DFT results

Task: estimate the rev-vdW-DF2 result for an antiparallel bilayer of HfSe2 in AbC CbA stacking (under a vertical pressure of 8 GPa, sites lettered from the bottom, anions in capitals) (remark: not checked against measurements; sensitive to the choice of valence shells).
Answer: energy (enthalpy) relative to AbC AcB stacking 350.33 meV per unit cell and interlayer spacing between the facing atomic planes 3.043 Å

Task: estimate the HSE06-D3(BJ) on r2SCAN+rVV10 geometries result for an antiparallel bilayer of PtSe2 midway between AbC AcB and AbC BaC stacking (under a vertical pressure of 4 GPa, sites lettered from the bottom, anions in capitals) (remark: not checked against measurements; sensitive to the layer spacing, which this method didn't relax).
Answer: energy (enthalpy) relative to AbC AcB stacking 81.69 meV per unit cell

Q: What does optB86b-vdW give for an antiparallel bilayer of SnS2 in AbC CbA stacking (under a vertical pressure of 8 GPa, sites lettered from the bottom, anions in capitals) (remark: not checked against measurements; sensitive to the choice of valence shells)?
A: The energy (enthalpy) relative to AbC AcB stacking is 515.22 meV per unit cell and the interlayer spacing between the facing atomic planes is 3.074 Å.

Q: What does optB86b-vdW give for an antiparallel bilayer of PtS2 in AbC CbA stacking (under a vertical pressure of 4 GPa, sites lettered from the bottom, anions in capitals) (remark: not checked against measurements; sensitive to the choice of valence shells)?
A: The energy (enthalpy) relative to AbC AcB stacking is 324.27 meV per unit cell and the interlayer spacing between the facing atomic planes is 3.232 Å.

Q: What does LDA give for a stack of two oppositely oriented SnSe<sub>2</sub> monolayers in the AbC CbA arrangement (compressive normal stress of 2 GPa across the layers, letters run bottom to top, capital letters denote anions) (remark: not checked against measurements)?
A: The energy (enthalpy) relative to AbC AcB stacking is 260.99 meV per unit cell and the interlayer spacing between the facing atomic planes is 3.437 Å.

Task: estimate the HSE06-D3(BJ) on r2SCAN+rVV10 geometries result for a stack of two oppositely oriented ZrSe<sub>2</sub> monolayers in the AbC CbA arrangement (compressive normal stress of 4 GPa across the layers, letters run bottom to top, capital letters denote anions) (remark: not checked against measurements; sensitive to the layer spacing, which this method didn't relax).
Answer: energy (enthalpy) relative to AbC AcB stacking 264.99 meV per unit cell